Simulation summary

crystal, space group, system, functional, remark, result, experiment
Ag2ScF5, Immm, at 6 GPa, r2SCAN+D3(BJ)-ATM, -, static dielectric constant 8.2, -
tetragonal Ag5F4Br, I4/m, -, r2SCAN+D3(BJ), -, formation enthalpy -1.02 eV per atom, -
rhombohedral InTe, R3m, -, rVV10, without LO-TO splitting, highest-frequency Γ mode without LO–TO splitting 190 cm^-1, -
hexagonal LuTeH, P-6m2, -, LDA, -, elastic stiffness constant C33 174.1 GPa; elastic stiffness constant C44 82.09 GPa; ν_VRH 0.188; polycrystalline longitudinal sound velocity 4.242 km s⁻¹; aggregate shear-wave velocity VS 2.630 km s⁻¹; θD^el 336.1 K, -
rhombohedral Li2RuBr6, R-3, -, rVV10, -, bulk modulus B0 22 GPa, -
orthorhombic ordered Sn0.125Si0.875, Pmm2, under an applied pressure of 1.5 GPa, PBEsol, -, cell volume per atom 21.2 Å³ per atom, -
monoclinic NiNb2O6, C2/m, -, r2SCAN, doubtful, conduction-band effective mass 4.61 m0, -
triclinic CsLiSnBr5Cl, P1, -, HSE06, -, highest Γ-point phonon frequency of the simulation cell 278.0 cm^-1; mixing energy relative to CsLiSnCl6 and CsLiSnBr6 in the P312 structure -0.109 meV atom⁻¹, -
rhombohedral MgScSe2, R-3m, -, PBEsol, without LO-TO splitting, highest-frequency Γ mode without LO–TO splitting 268 cm^-1, -
monoclinic Rb2SnCd2Te4, C2/m, -, r2SCAN, -, formation enthalpy -0.77 eV per atom, -
tetragonal SrO2, I4/mmm, -, r2SCAN, doubtful: two programs disagree under PBEsol, unit-cell parameter c 6.675 Å, c = 6.59 Å (CaC2 type)
hexagonal Cr5Ta, P6/mmm, -, PBEsol, -, lowest optical-branch frequency at the BZ center (negative for an imaginary mode) 86.32 cm^-1, -